Calculated properties

intermetallic ThCd2 (P6/mmm, #191) by PET-OMat-S (machine-learned potential) => ΔHf -0.18 eV per atom
intermetallic SrCaPdGa (Amm2, #38) by TM (remark: doubtful: it includes the strain energy of another functional's geometry) => ΔHf -0.47 eV per atom